Computed values

Task: estimate the DFT-r2SCAN result for tetragonal Rh₈Ni in I4/mmm, tetragonal (P = 4 GPa).
Answer: density of states N(E) averaged over approximately EF ± 0.2 eV 1.481 states/eV per atom